DFT results

| crystal | symmetry | case | functional | heat of formation [eV atom⁻¹] |
|---|---|---|---|---|
| LuPtGe | Pnma | - | DFT-r2SCAN | -1.18 |
| ordered Ta₃In₀.₅Ga₀.₅ | Pm3̄ | - | DFT-r2SCAN | -0.01 |
| In2Te3Se2 | C2/m | - | r²SCAN+rVV10 | -0.41 |
| Ba₂NiPtO₆ | P3̄m1 | - | r²SCAN+U | -1.84 |
| MgHg5Zn2 | Amm2 | - | DFT-r2SCAN | 0.04 |
| GeAsP | Cmc2₁ | - | r²SCAN+rVV10 | -0.03 |
| Li2PdP | F-43m | - | DFT-r2SCAN | -0.68 |
| thallium bismuth disulfide | P6₃/mmc | - | DFT-r2SCAN | -0.49 |
| Ba₄PtSe₃ | R3̄m | - | r²SCAN+rVV10 | -1.96 |
| Hg₂SbF₇ | C2/m | - | r²SCAN+D4 | -2.06 |
| Ca₂BeAs₂ | Ibam | - | DFT-r2SCAN | -1.13 |
| ordered PbBr₀.₅Cl₁.₅ | R3m | - | r²SCAN+rVV10 | -1.32 |
| LiMg₂Zn₂P₃ | Cm | - | DFT-r2SCAN | -0.59 |
| KNa₂Bi₃F₁₂ | P3 | - | DFT-r2SCAN | -2.77 |
| Li2TlIn | F-43m | - | DFT-r2SCAN | -0.27 |
| marcasite-type ruthenium diarsenide | Pnnm | - | r²SCAN+rVV10 | -0.47 |
| KPo2 | Fd-3m | - | DFT-r2SCAN | -0.48 |
| Sr₂Zn₂I | P6₃/mmc | - | r²SCAN+rVV10 | -0.80 |
| Na3SrW4O7N5 | P1 | - | DFT-r2SCAN | -1.69 |
| LaPtSi₃ | I4mm | - | DFT-PBEsol | -0.92 |
| Ti₂MoPt | Fm3̄m | - | DFT-r2SCAN | -0.70 |
| Na₂Sr₂PbO₅ | C2/m | - | DFT-r2SCAN | -2.04 |
| Li₉Al₄Sn₅ | P3̄m1 | - | DFT-r2SCAN | -0.20 |
| HfZrN₂S | P3m1 | - | DFT-r2SCAN | -1.98 |
| Be2ZrF8 | I-4 | - | DFT-r2SCAN | -3.67 |
| RbPd2Se3 | R-3m | - | optB86b-vdW | -0.60 |
| Ba₃Pd₂Bi₂S | P6₃/mmc | - | DFT-r2SCAN | -1.23 |
| TlVOF4 | P21/c | - | r²SCAN+rVV10 | -2.74 |
| TlAg5Te4 | I-4m2 | no spin | DFT-r2SCAN | -0.10 |
| RbInSi₂Te₆ | P1 | - | r²SCAN+rVV10 | -0.42 |
| Rb₄Au₃Cl | Im3̄m | - | r²SCAN+rVV10 | -0.73 |
| TlAlO₂ | Pna2₁ | - | DFT-r2SCAN | -2.33 |